Simulation summary

With r²SCAN+rVV10 shifted to the HSE06 gap, we obtain for SrSiAs2 [No. 15] a calculated onset energy in excess of the band gap Eg of 0.54 eV, an E_onset (direct absorption, α = 10/μm) of 2.62 eV, an α_direct at λ = 589 nm of 1.5 per μm and a η_max of an ideal 0.5 μm thick solar cell (direct transitions only) of 17.2 %. Calculations on Zr2RuPdBi2 [No. 122] with r²SCAN shifted to the HSE06 gap yield a calculated onset energy in excess of the band gap Eg of 0.48 eV, an E_onset (direct absorption, α = 10/μm) of 1.74 eV, an α_direct at λ = 589 nm of 33 per μm and a η_max of an ideal 0.5 μm thick solar cell (direct transitions only) of 19.8 %.